| compound | space group | functional | heat of formation [eV/atom] |
|---|---|---|---|
| Fe₅Co₆Ge | Immm | PET-OMat-S (machine-learned potential) | -0.1 |
| Cr₂Fe | Fmmm | SevenNet-0 (machine-learned potential) | 0.0 |